First-principles data

Task: estimate the rev-vdW-DF2 result for the elementary step CH3CH(CH3)OH* → CH3CH(CH2)OH* + H* on CH2CHCH2-covered Rh(111) with 3.0 preadsorbed CH2CHCH2 per nm² (A = 1.01 nm²) (remark: this method missed its lab check on clean surfaces' barriers; any barrier to entering the layer is left out).
Answer: apparent activation energy relative to the gas-phase reactant 0.19 eV

Q: What does r²SCAN-D4/SMD//B3LYP-D4 give for Si–O bond cleavage in Si(OH)F2-OSiH3 (a cluster model of SiO2) by H3PO4 in aqueous solution (associative attack at 1 molar etchant, with 6 more water molecules included explicitly) (remark: this method missed its lab check; in ωB97M-V/SMD it lies below a neighboring minimum, so is no barrier from that side)?
A: The ΔG of TS2 vs. separated reactants (H transfer, 25 °C) is 40.8 kJ mol⁻¹ and the free energy of the third transition state (Si-O bond breaking) with respect to the isolated reactants at 25 °C is 48.2 kJ mol⁻¹.

Q: What does DFT (r2SCAN) give for an O atom (bonded to 1 In and 2 Ga; 3.14 Å from the defect) at an O vacancy (charge 0; the missing O was bonded to 1 In and 2 Ga; nearest metals Ga at 1.1 Å, Ga at 1.7 Å, In at 2.6 Å, In at 3.0 Å and Zn at 3.3 Å) in amorphous In-Ga-Zn oxide (In:Ga:Zn = 2:1:1) (remark: such values missed their lab check; a learned potential made the glass)?
A: The ¹⁷O quadrupole coupling constant (C_Q) is -3.85 MHz and the electric-field-gradient (EFG) asymmetry η is 0.20.

Task: estimate the DFT (PBEsol) result for diffusion of the interstitial C along the (131) twin boundary in C54 TiSi2 (with a the shortest axis and c the longest) (remark: not checked against measurements).
Answer: defect segregation energy with respect to bulk TiSi2 (negative = bound) -1.22 eV

Q: What does r²SCAN molecular dynamics give for the recoil ejection of Br from the surface of reconstructed clean m-HfO2(001) surface, subsequently with O exchanged for 2 Br (0.9 per nm²) (one trajectory with 6.328 eV imparted along the outward normal to Br lying 0.69 Å below the uppermost atom and held to the surface by 3 Br-Hf bonds, 1.06 nm² surface cell at 0 K)?
A: The local magnetic moment in the atomic spheres of the Br at 136.81 fs is 0.32 μB.

Task: estimate the DFT (r2SCAN) result for an O atom (bonded to 3 In and 1 Ga; 2.60 Å from the defect) at an O vacancy holding one H (charge -1; as H on metal; the missing O was bonded to 1 In and 2 Ga; nearest metals Ga at 1.8 Å, In at 2.1 Å, Ga at 2.4 Å, In at 3.0 Å and Ga at 3.6 Å) in amorphous indium-gallium oxide (1:2 In:Ga) (remark: not checked against measurements; a learned potential made the glass; it may ionize in a larger cell; metals trap two of the electrons, and in HSE06 such forms are almost never as stable as charge +1; without the cell's charged background, about 0.2 eV higher per unit of positive charge; with the core hole its sign may differ).
Answer: O 1s binding energy shift in the initial-state approximation, relative to the O mean in the pristine film -0.07 eV and O 1s binding energy shift without final-state effects, relative to the same atom in the absence of the defect -0.10 eV

Q: What does PBEsol on HSE06 geometries give for Si on Zr's site next to Ti on Zr's site in monoclinic ZrO2 in P21/c (charge +1, spin 1/2, about C1 symmetry, nucleus: O with 3 Zr at 2.12 to 2.24 Å and 1 O at 2.14 Å, with the most spin) (remark: a lower, rearranged state exists)?
A: The isotropic hyperfine parameter a for ¹⁷O is -55.0 MHz, the ¹⁷O dipolar hyperfine coupling T (A∥ = a_iso + 2T) is -75.7 MHz, the electric quadrupole interaction constant eQV_zz/h of O-17 is -6.68 MHz and the N↑ − N↓ in the atom's Voronoi cell is 0.486 electrons.

Task: estimate the LAK on r²SCAN geometries result for an O atom (bonded to 1 In, 1 Ga and 1 Zn; 1.77 Å from the defect) at interstitial H (charge -1; as a hydroxyl; nearest metals Ga at 2.3 Å, Zn at 2.6 Å, Ga at 2.6 Å, In at 2.8 Å and Zn at 2.9 Å) in amorphous multicomponent oxide with In, Ga and Zn cations in a mole ratio of 1:4:1 (remark: such values missed their lab check; a learned potential made the glass; metals trap two of the electrons, and in HSE06 such forms are almost never as stable as charge +1; includes a lasting rearrangement of the glass).
Answer: ¹⁷O quadrupole coupling constant (C_Q) -3.21 MHz

Q: What does DFT (r2SCAN) give for a substitutional gallium impurity paired with the vacancy in elemental silicon (most stable configuration of each charge state)?
A: The relaxation volume ΔV_rel of the +1 charge state, Fermi energy at the valence band edge is -3.9 Å3, the V_rel (q = +1, EF = CBM) is -6.7 Å3, the strain derivative of the defect formation energy, dE_f/dε, for biaxial tension in the (001) plane, q = +1, EF at the VBM is 30 meV/%, the strain derivative of the defect formation energy for uniaxial stress along [110] (tensile strain positive), charge state +1, EF at the VBM, minimum over defect orientations is 10 meV/% and the formation energy change per unit tensile strain under [110] uniaxial stress, highest value over orientations, q = +1, EF at the valence band maximum is 18 meV/%.

Q: What does r²SCAN on HSE06 geometries give for Al on Si's site next to O on C's site in 4H-SiC in P63mc (4H polytype, charge 0, spin 1/2, on the hexagonal site of C and the quasi-cubic site of Si, about C1 symmetry, nucleus: Si with 4 C at 1.87 to 1.89 Å, 2.9 Å from the atom with the most spin, the highest in isotropic coupling's size of 3 such) (remark: the isotropic part lacks core polarization)?
A: The A_iso(²⁹Si) is -42.1 MHz and the ²⁹Si dipolar hyperfine coupling T (A∥ = a_iso + 2T) is -2.40 MHz.

Task: estimate the HSE06-D3(BJ)//r²SCAN+rVV10 result for the etch reaction CaF2(s) + H2(g) → CaHF(g) + HF(g) of CaF2(s) in Fm-3m (remark: only r2SCAN+rVV10 has a lab check's verdict).
Answer: overall reaction energy, normalized per atom removed 6.67 eV

Task: estimate the DD-PBE0 on HSE06 geometries result for B on Al's site next to Zr on Al's site in wurtzite AlN in P63mc (charge 0, spin 1/2, about C1 symmetry, nucleus: Zr with 5 N at 2.08 to 2.77 Å, part of the defect and with the most spin).
Answer: N↑ − N↓ in the atom's Voronoi cell 0.566 electrons

Task: estimate the PBE0-D3(BJ)//ωB97X-D3(BJ) result for the formation of Ru(N(CH3)2)Cl(CO)3 and SiH3Cl from RuCl2(CO)3 and SiH3N(CH3)2 by gas-phase ligand exchange (remark: not checked against measurements).
Answer: 298 K reaction enthalpy -5.4 kJ mol⁻¹

Q: What does PBEsol ΔSCF on HSE06 geometries give for an Al atom (bonded to 4 O at 1.73 to 1.86 Å; 4.3 Å from the defect's centre; 3.2 Å into the amorphous Al2O3 from the interface) at a Si dangling bond (backed by two Si and one O) (charge -1; 0.6 Å into the Si from the interface) in a stack of Al2O3 on Si(001) (remark: atoms' shifts narrowly missed their lab check; one small model of the interface; the frozen core made Al's shifts 12% off in test molecules)?
A: The defect-induced shift in the Al 2p binding energy of the same atom is -0.11 eV, the contribution of initial-state effects to the aluminum 2p XPS shift compared with the same atom without the defect is -0.04 eV and the final-state contribution to the Al 2p core-level shift relative to the same atom without the defect is -0.07 eV.

Q: What does rev-vdW-DF2 give for a 3-atom Ag cluster on α-cristobalite SiO2(101) with 2.4 OSiMe3 and 2.4 OH per nm² (lowest form found, unreacted with the surface) (remark: the same calculation in r2SCAN+rVV10 missed its lab check; an atom lies within the surface; may include a change of the surface itself)?
A: The average adatom–adatom binding energy per atom of the cluster, isolated-adatom reference (positive = attractive) is 0.88 eV and the energy required to detach a single atom from the cluster onto the bare surface as an isolated adatom is 0.83 eV.

Q: What does HSE06 on r²SCAN geometries give for an O atom (bonded to 1 In and 3 Zn; 3.38 Å from the defect) at interstitial H (charge +1; as a hydroxyl; nearest metals Zn at 2.4 Å, Zn at 2.4 Å, Zn at 2.5 Å, In at 2.7 Å and Zn at 2.7 Å) in amorphous indium-zinc oxide (1:5 In:Zn) (remark: such values missed their lab check; a learned potential made the glass)?
A: The ¹⁷O quadrupole coupling constant (C_Q) is -2.89 MHz.